DFT results

With HSE12, we obtain for SrRhIrGe2 in I-4m2 ((110)-plane biaxial strain: +1.5%) an electronic density of states near the Fermi level (within about 0.2 eV) of 0.174 states/eV per atom.
With PBEsol, we obtain for Ni2AgSb in P4/mmm a ΔE_f of 0.0 eV/atom.